Relaxed structures from a DFT study of these cases:
- the reaction ZrBr3* + F* + HBr(g) → ZrBr4* + HF(g) at a top Zr atom (originally bonded to 6 F) on amorphous ZrF4
- the reaction ZrBr4* → Zr vacancy + ZrBr4(g) at a top Zr atom (originally bonded to 6 F) on amorphous ZrF4
- the reaction Zr* + 4 F* → Zr vacancy + ZrF4(g) at a top Zr atom (originally bonded to 6 F) on amorphous ZrF4
- the reaction Zr* + 4 F* + 4 HBr(g) → Zr vacancy + ZrBr4(g) + 4 HF(g) at a top Zr atom (originally bonded to 6 F) on amorphous ZrF4
- the reaction ZrBr3* + F* + SiBr4(g) → ZrBr4* + SiFBr3(g) at a top Zr atom (originally bonded to 6 F) on amorphous ZrF4
- the reaction Zr* + 4 F* + 4 SiBr4(g) → Zr vacancy + ZrBr4(g) + 4 SiFBr3(g) at a top Zr atom (originally bonded to 6 F) on amorphous ZrF4
- a top Zr atom (originally bonded to 6 F) carrying 3 Br (the surface has 3 F fewer) on amorphous ZrF4
- a top Zr atom (originally bonded to 6 F) carrying 4 Br (the surface has 4 F fewer) on amorphous ZrF4

They can include metastable forms and reference structures, such as a clean host or a free molecule. Learned potentials proposed many of the starting structures, and made any amorphous part.

A slab (Br4F80Zr21), relaxed in r2SCAN+rVV10 with the first 29 atoms held:
105
Lattice="11.8 0 0 0 11.8 0 0 0 32.5" pbc="T T F"
F 5.17 3.667 6
F 0.532 4.225 6.299
F 5.885 0.834 6.603
F 3.021 1.759 6.646
F 0.841 9.251 6.901
F 9.832 0.775 7.142
Zr 4.769 2.257 7.186
F 8.232 7.753 7.41
F 10.081 3.403 7.685
F 5.358 6.38 7.696
F 0.776 6.566 7.722
Zr 11.765 4.638 8.037
F 10.121 5.927 7.964
F 6.467 2.883 8.49
F 3.026 7.664 8.563
Zr 1.106 8.451 8.568
F 0.235 2.608 8.72
F 3.941 3.478 8.74
F 10.767 8.273 8.673
F 2.725 10.107 8.707
Zr 10.246 1.605 8.767
F 4.37 0.72 8.857
F 1.751 4.505 8.991
F 11.655 0.06 9.06
Zr 8.93 7.241 9.077
F 4.989 9.115 9.229
Zr 4.928 7.051 9.395
F 8.822 0.213 9.552
F 8.221 5.291 9.582
F 8.483 9.273 9.625
F 6.925 7.429 9.739
F 8.902 2.825 9.784
Zr 4.093 10.905 9.955
F 6.286 10.981 9.964
F 11.222 4.936 10.128
F 5.762 5.197 10.107
F 0.654 9.681 10.104
F 3.419 5.915 10.171
F 0.856 7.098 10.247
Zr 7.023 3.523 10.306
F 2.202 11.662 10.544
Zr 3.12 3.916 10.586
F 2.141 2.324 10.776
F 10.868 1.389 10.881
F 5.004 3.054 10.904
F 10.062 7.073 10.896
F 10.226 10.493 10.892
F 7.006 1.686 10.99
Zr 8.072 10.782 10.99
Zr 0.225 11.506 11.179
F 3.538 9.472 11.344
F 4.974 7.457 11.49
F 4.499 0.271 11.562
F 1.431 4.75 11.624
Zr 11.753 6.146 11.84
F 7.762 4.042 12.105
F 8.174 9.101 12.141
F 8.821 0.317 12.292
F 2.455 7.18 12.272
F 6.532 10.976 12.432
F 3.748 4.435 12.5
F 1.171 10.19 12.475
F 10.185 5.098 12.603
F 0.9 1 12.669
F -0.001 8.031 12.656
F 8.02 6.581 12.894
Zr 3.866 8.267 13.087
F 10.863 11.08 13.075
Zr 5.263 0.402 13.636
F 5.956 8.326 13.637
F 4.333 10.227 13.578
F 3.221 0.816 13.651
F 5.206 2.506 13.672
F 9.18 2.578 13.798
F 6.31 4.969 13.894
F 0.493 5.867 13.869
Zr 8.471 4.662 14.004
F 7.196 0.973 14.103
F 4.245 6.492 14.103
F 9.98 8.512 14.081
Zr 7.962 8.267 14.175
F 2.249 8.769 14.228
Zr 0.099 9.534 14.217
F 8.269 10.422 14.317
Zr 9.28 0.484 14.441
F 0.605 3.398 14.37
Zr 4.469 4.372 14.529
Zr 1.505 1.457 14.749
F 2.93 3.064 14.65
F 11.18 1.221 14.752
F 1.174 11.141 14.836
F 10.244 4.694 15.075
F 8.469 6.46 15.157
F 10.551 10.629 15.356
F 5.203 11.76 15.445
F 7.825 3.849 15.564
Zr 0.293 4.91 15.847
F 7.282 8.59 15.9
F 2.647 0.86 16.133
F 5.252 3.782 16.115
F 8.824 0.836 16.209
Br 0.212 8.003 16.291
Br 2.79 5.567 16.442
Br 0.622 2.63 17.131
Br 10.943 5.43 18.026

A slab (Br4F80Zr21), relaxed in r2SCAN+rVV10 with the first 29 atoms held:
105
Lattice="11.8 0 0 0 11.8 0 0 0 32.5" pbc="T T F"
F 5.17 3.667 6
F 0.532 4.225 6.299
F 5.885 0.834 6.603
F 3.021 1.759 6.646
F 0.841 9.251 6.901
F 9.832 0.775 7.142
Zr 4.769 2.257 7.186
F 8.232 7.753 7.41
F 10.081 3.403 7.685
F 5.358 6.38 7.696
F 0.776 6.566 7.722
Zr 11.765 4.638 8.037
F 10.121 5.927 7.964
F 6.467 2.883 8.49
F 3.026 7.664 8.563
Zr 1.106 8.451 8.568
F 0.235 2.608 8.72
F 3.941 3.478 8.74
F 10.767 8.273 8.673
F 2.725 10.107 8.707
Zr 10.246 1.605 8.767
F 4.37 0.72 8.857
F 1.751 4.505 8.991
F 11.655 0.06 9.06
Zr 8.93 7.241 9.077
F 4.989 9.115 9.229
Zr 4.928 7.051 9.395
F 8.822 0.213 9.552
F 8.221 5.291 9.582
F 8.483 9.274 9.625
F 6.925 7.429 9.739
F 8.903 2.825 9.785
Zr 4.093 10.905 9.955
F 6.285 10.981 9.964
F 11.221 4.936 10.128
F 5.762 5.197 10.107
F 0.654 9.681 10.104
F 3.419 5.915 10.172
F 0.855 7.097 10.247
Zr 7.023 3.523 10.306
F 2.201 11.662 10.543
Zr 3.12 3.915 10.586
F 2.141 2.324 10.776
F 10.868 1.389 10.882
F 5.005 3.054 10.904
F 10.062 7.074 10.896
F 10.226 10.493 10.892
F 7.007 1.685 10.989
Zr 8.071 10.782 10.989
Zr 0.225 11.506 11.178
F 3.537 9.471 11.343
F 4.974 7.457 11.49
F 4.498 0.271 11.563
F 1.43 4.75 11.623
Zr 11.753 6.145 11.84
F 7.761 4.042 12.106
F 8.172 9.101 12.139
F 8.821 0.315 12.294
F 2.455 7.179 12.272
F 6.531 10.976 12.432
F 3.746 4.432 12.502
F 1.171 10.19 12.475
F 10.182 5.101 12.604
F 0.9 1 12.671
F 0.002 8.031 12.654
F 8.01 6.581 12.893
Zr 3.866 8.266 13.087
F 10.863 11.078 13.075
Zr 5.263 0.4 13.637
F 5.955 8.329 13.636
F 4.33 10.227 13.577
F 3.22 0.815 13.652
F 5.206 2.504 13.672
F 9.176 2.578 13.798
F 6.311 4.965 13.897
F 0.491 5.865 13.868
Zr 8.471 4.658 14.006
F 7.196 0.97 14.106
F 4.247 6.491 14.102
F 9.98 8.515 14.072
Zr 7.962 8.264 14.172
F 2.247 8.767 14.228
Zr 0.098 9.532 14.215
F 8.266 10.42 14.319
Zr 9.279 0.48 14.443
F 0.609 3.397 14.37
Zr 4.469 4.371 14.53
Zr 1.505 1.455 14.749
F 2.932 3.06 14.656
F 11.178 1.221 14.751
F 1.172 11.139 14.836
F 10.245 4.682 15.074
F 8.484 6.459 15.151
F 10.549 10.628 15.356
F 5.202 11.757 15.445
F 7.825 3.85 15.569
Zr 0.292 4.909 15.847
F 7.281 8.578 15.898
F 2.645 0.855 16.133
F 5.252 3.781 16.117
F 8.824 0.835 16.211
Br 0.204 7.995 16.286
Br 2.79 5.569 16.439
Br 0.625 2.629 17.131
Br 10.942 5.428 18.027
